DFT results

rhombohedral SiSbS3 (R-3)
functional: LDA
calculated bandgap energy: 0.74 eV

ZrSn2S2Se4 (Cm), sheet, 1 layer
functional: r2SCAN+D3(BJ)
formation energy: -0.77 eV per atom

tetragonal V3Al (P4/mmm)
functional: PET-OMat-S (machine-learned potential)
volume: 14.0 A^3/atom

NbWS3Se, atomically thin sheet
functional: GFN1-xTB (tight binding)
near-Fermi-level density of states (DOS, window half-width ≈ 0.4 eV): 0.584 states/eV per atom

A15 Nb3Pt (Pm-3n), Al substituting for Pt, 1 in 8
functional: vdW-DF2
remark: doubtful: it includes the strain energy of another functional's geometry
energy of substitution: -0.01 eV

monoclinic Pb5CdS6 (C2/m), In_Pb (site 3 of 3), substitution level 1/15
functional: BEEF-vdW
calculated largest gap near EF: 0.400 eV
calculated gap between the highest occupied and lowest unoccupied levels: 0.000 eV

La6As3TeSe2 (P-1), neutral La vacancy (next to 3 As, 1 Se and 2 Te), 36-atom cell, from the pure elements
functional: PBEsol
defect formation enthalpy ΔHf: 3.54 eV

rhombohedral Mg3ZrCu4 (R-3m), Mo_Zr, substitution level 1/4
functional: BEEF-vdW
remark: doubtful: it includes the strain energy of another functional's geometry
energy of substitution: 1.64 eV